Calculations on Na₄Tl₄Al₆Si₆O₂₄BrF (space group R3) with DFT-r2SCAN yield a volumetric mass density of 3.87 g/cm³, an energy relative to competing phases of 12 meV/atom and a crystal binding energy relative to isolated atoms of 5.64 eV atom⁻¹.

With r2SCAN+rVV10, we obtain for the (121) surface of Ba3SnS (space group Pnma) a surface energy per unit area of 0.5 J m⁻².

Calculations on HfTi5O12 (space group Cmmm) with Meep, on r2SCAN with the gap of HSE06 yield a flat-lens zone efficiency η under 532 nm illumination of 58 %.

With DFT-r2SCAN, we obtain for Pd₈Ge (space group Cmmm) a net spin moment of 0.0 μ_B/atom.

With DFT-HSE06, we obtain for Ca₂Mg₂(CN₂)N₂ (space group R3̄m) an enthalpy of formation of -0.8 eV atom⁻¹.

With Boltzmann equation in PET-MAD, on a structure that the potential relaxed and DFT didn't, we obtain for LiZr2Rh2CuSn2 (space group R3m) (temperature: 300) a mean LTC at 300 K (phonon Boltzmann equation, machine-learned force field) of 2.09 W m-1 K-1, a MLIP-BTE lattice thermal conductivity κ_L in the best-conducting direction at 300 K of 2.12 W m-1 K-1, a min. principal κ_L (300 K, BTE, MLIP) of 2.03 W m-1 K-1, a κ_L,max/κ_L,min at 300 K (MLIP, BTE) of 1.04, an isotopically pure mean κ_L at 300 K (MLIP, BTE) of 2.10 W m-1 K-1 and a MLIP-predicted mean relative line width of the phonon modes at 300 K from the Peierls-Boltzmann equation of 3.46 %.

With DFT-r2SCAN, we obtain for the (100) surface of Ga8Sn2O15 (space group C2/c) (remark: perhaps lowered by a distortion) a surface energy per unit area of 0.2 J m⁻².

Calculations on the (10-14) surface of Ba2BiNbO6 (space group R-3) with DFT-r2SCAN yield a surface energy per unit area of 0.6 J m⁻².